First-principles data

According to r²SCAN, SnP2N4 (Cmm2) has a nearest-neighbour P–N distance of 1.57 Å and a nearest-neighbour Sn–N distance of 2.23 Å.

According to r²SCAN, Pd$_4$Pt$_3$Cu$_2$ (#12) has a nearest-neighbour Pd–Cu distance of 2.60 Å, a nearest-neighbour spacing d(Pt–Pt) of 2.68 Å and a nearest-neighbour Pd–Pt distance of 2.71 Å.

At the r²SCAN level, Cu$_3$Mg$_3$(AsO$_4$)$_4$ (#14) shows a nearest-neighbour As–O distance of 1.64 Å, a nearest-neighbour Cu–O distance of 1.91 Å and a nearest-neighbour Mg–O distance of 1.94 Å.

According to r²SCAN, Al1 Bi1 Ni2 Zr2 (I-42d, no. 122) has a nearest-neighbour Zr–Ni distance of 2.54 Å, a nearest-neighbour Ni–Al distance of 2.59 Å and a nearest-neighbour Ni–Bi distance of 2.69 Å.

According to r2SCAN+U, Rb$_3$PuO$_4$ (#13) has a nearest-neighbour Pu–O distance of 2.06 Å and a nearest-neighbour Rb–O distance of 2.69 Å.

At the r2SCAN+rVV10 level, SrAgSb (#189) shows a nearest-neighbour Ag–Sb distance of 2.98 Å and a nearest-neighbour Sr–Sb distance of 3.26 Å.

According to r2SCAN+rVV10, KAgMg2Cl6 (C2/c) has a nearest-neighbour Mg–Cl distance of 2.32 Å, a nearest-neighbour Ag–Cl distance of 2.47 Å and a nearest-neighbour K–Cl distance of 3.02 Å.

According to r²SCAN, SrAg$_9$Sn$_2$ (#166) has a nearest-neighbour spacing d(Ag–Ag) of 2.76 Å, a nearest-neighbour Ag–Sn distance of 3.22 Å and a nearest-neighbour Sr–Ag distance of 3.25 Å.

At the r2SCAN+rVV10 level, LiCeI$_4$ (#10) shows a nearest-neighbour Li–I distance of 3.03 Å and a nearest-neighbour Ce–I distance of 3.08 Å.

According to r²SCAN, RbTlPtF$_6$ (#149) has a nearest-neighbour Pt–F distance of 1.95 Å, a nearest-neighbour Tl–F distance of 2.72 Å and a nearest-neighbour Rb–F distance of 2.87 Å.

At the r²SCAN level, Ca2Ir3As4 (Fmmm) shows a nearest-neighbour Ir–As distance of 2.45 Å and a nearest-neighbour Ca–As distance of 3.18 Å.

According to r²SCAN, Bi$_3$O$_4$Br (#52) has a nearest-neighbour Bi–O distance of 2.11 Å and a nearest-neighbour Bi–Br distance of 3.34 Å.

At the r²SCAN level, Sr$_6$Au$_5$Sn (#71) shows a nearest-neighbour Sr–Au distance of 3.29 Å and a nearest-neighbour Sr–Sn distance of 3.37 Å.

According to r2SCAN+rVV10, CsBaMnS4 (P21/m) has a nearest-neighbour Mn–S distance of 2.08 Å, a nearest-neighbour Ba–S distance of 3.14 Å and a nearest-neighbour Cs–S distance of 3.47 Å.

At the r²SCAN level, BaPdCuAl (#160) shows a nearest-neighbour Pd–Al distance of 2.55 Å, a nearest-neighbour Cu–Al distance of 2.56 Å and a nearest-neighbour Ba–Cu distance of 3.20 Å.

At the r2SCAN+rVV10 level, In10IrS10 (Pbam) shows a nearest-neighbour In–S distance of 2.41 Å and a nearest-neighbour In–Ir distance of 2.57 Å.

At the r2SCAN+rVV10 level, C$_{14}$H$_{13}$NO$_4$ (#7) shows a nearest-neighbour C–H distance of 1.08 Å, a nearest-neighbour C–O distance of 1.21 Å, a nearest-neighbour spacing d(C–C) of 1.34 Å and a nearest-neighbour C–N distance of 1.41 Å.

According to r2SCAN+U, Rb$_2$MnTeO$_6$ (#163) has a nearest-neighbour Mn–O distance of 1.93 Å, a nearest-neighbour Te–O distance of 1.95 Å and a nearest-neighbour Rb–O distance of 2.65 Å.

According to r²SCAN, La$_{11}$Zn$_4$Al$_9$ (#65) has a nearest-neighbour spacing d(Al–Al) of 2.86 Å, a nearest-neighbour Zn–Al distance of 2.89 Å, a nearest-neighbour La–Zn distance of 3.06 Å, a nearest-neighbour spacing d(La–La) of 3.17 Å and a nearest-neighbour La–Al distance of 3.28 Å.

According to r²SCAN, Sr$_6$AmO$_8$ (#225) has a nearest-neighbour Am–O distance of 2.24 Å and a nearest-neighbour Sr–O distance of 2.56 Å.

At the r2SCAN+U level, Bi$_2$V$_3$(PO$_4$)$_6$ (#1) shows a nearest-neighbour P–O distance of 1.50 Å, a nearest-neighbour V–O distance of 1.82 Å and a nearest-neighbour Bi–O distance of 2.14 Å.

According to r²SCAN, ordered ZrGe$_{0.5}$Si$_{0.5}$ (#11) has a nearest-neighbour Ge–Si distance of 2.52 Å and a nearest-neighbour Zr–Si distance of 2.73 Å.

According to r²SCAN, Mn$_3$Co (#139) has a nearest-neighbour spacing d(Mn–Mn) of 2.53 Å and a nearest-neighbour Mn–Co distance of 2.56 Å.

According to r2SCAN+U, Fr$_2$Cu$_3$CoF$_{12}$ (#12) has a nearest-neighbour Co–F distance of 1.84 Å, a nearest-neighbour Cu–F distance of 1.91 Å and a nearest-neighbour Fr–F distance of 3.07 Å.